Compound, Symmetry, Method, Density of states within about 0.2 eV of the Fermi level [states/eV per atom]
Cu1 Sb1 Te1, "Pmn2_1, No. 31", r2SCAN-L, 0.383